DFT results

With r2SCAN+D3(BJ)-ATM, we obtain for a sheet of Ca2CdI6 [C2/m] (number of layers: 1) an electron affinity of 3.61 eV.
Calculations on a neutral Hf vacancy (next to 4 C and 2 N) in Hf8C5N3 [R-3m] (32-atom cell) with DFT (r2SCAN) yield a density of states within about 0.4 eV of the Fermi level of 0.141 states/eV per atom.